Simulation summary

| Formula | Space group | Theory | Bulk elastic modulus [GPa] |
|---|---|---|---|
| NbVW2 | F-43m | HSEsol | 272 |